Computed values

Co₂AlInO₈ (P1̄, No. 2) (FM) was studied in r2SCAN, where its formation enthalpy equals -1.46 eV/atom.
C₁₈H₈N₄O₂ (C2/m, No. 12) was studied in optB88-vdW, where its theoretical bandgap energy equals 1.47 eV.
SrMoWS6 (C2/c) was studied in HSE06, where its crystallographic density D_x equals 4.373 g/cm3, its average nearest-neighbor distance ⟨d_NN⟩ equals 2.384 Å, its unit-cell parameter a equals 5.938 Å, its unit-cell parameter b equals 10.64 Å, its unit-cell parameter c equals 13.57 Å and its angle β between the conventional lattice vectors a and c equals 97.45 °.
Au5Pd (P4/mmm) was studied in PBEsol, where its D(E) averaged from about 0.2 eV below to about 0.2 eV above E_F equals 0.338 states/eV per atom, its Voigt–Reuss–Hill shear modulus equals 30.04 GPa, its isotropic Young's modulus in the Voigt–Reuss–Hill (VRH) scheme equals 85.37 GPa, its C11 equals 215.3 GPa, its C12 equals 151.6 GPa and its C13 equals 172.2 GPa.
Within HSE06, BaAg₂SiTe₃Se (Cmm2, No. 35) is found to have a theoretical minimum direct band gap of 1.023 eV and a hole eff. mass (directional harmonic avg.) of 0.394 m_0.
Within HSEsol, Sr₄CaCu (P4/mmm, No. 123) is found to have a C44 of 7.08 GPa, a Hill-averaged Poisson ratio of 0.332, a longitudinal sound speed in the polycrystalline material of 2.799 km s⁻¹, a v_t (polycrystal) of 1.403 km s⁻¹ and a Debye temperature (elastic) of 134.3 K.
Within r2SCAN, YPt₃Ge (P4mm, No. 99) is found to have a formation enthalpy of -0.99 eV/atom.
zinc-blende ZnPo was studied in PBEsol+SOC, where its formation enthalpy equals -0.07 eV/atom.
SrY2Se4 (P2/m) was studied in HSE06, where its theoretical minimum direct band gap equals 2.110 eV, its Voigt–Reuss–Hill shear modulus equals 27.42 GPa, its isotropic Young's modulus in the Voigt–Reuss–Hill (VRH) scheme equals 67.59 GPa, its Hill-averaged Poisson ratio equals 0.232, its longitudinal sound speed in the polycrystalline material equals 4.157 km s⁻¹ and its v_t (polycrystal) equals 2.455 km s⁻¹.
Within PBEsol, Ru₂Co₃Ni (Pm, No. 6) (at p = 1.5 GPa) is found to have an average volume per atom of 11.3 Å³/atom.
Within PET-OMAD-S (machine-learned potential), Ba₂Se₃ (P1̄, No. 2) is found to have a formation enthalpy of -1.60 eV/atom.
Ta₇Co (I4/mmm, No. 139) was studied in r2SCAN, where its average volume per atom equals 17.1 Å³/atom.